Simulation summary

At the r²SCAN ΔSCF on r²SCAN+rVV10 geometries level, a C atom (in C4H9AlO; bonded to O and 2 C) of the adsorbed product of the step O-AlMe(OiPr)* + H → O-AlMe(OCMe2)* + H2 (earlier: AlMe2(OiPr) monomer binds at O-H and loses Me as CH4) on hydroxylated α-cristobalite SiO₂(101) (single silanols, 4.9 OH/nm²) (adsorbate coverage of 0.61 per nm²) (remark: not checked against measurements; the product may have lower forms; about the mean of a spin-split line) shows a core-level C 1s binding-energy shift (relative to C bonded to H, O and 2 C in gaseous AlMe2(OiPr)) of -0.52 eV, an initial-state part of the C 1s shift (relative to C bonded to H, O and 2 C in gaseous AlMe2(OiPr)) of -0.01 eV and a final-state (screening) part of the C 1s shift (relative to C bonded to H, O and 2 C in gaseous AlMe2(OiPr)) of -0.51 eV.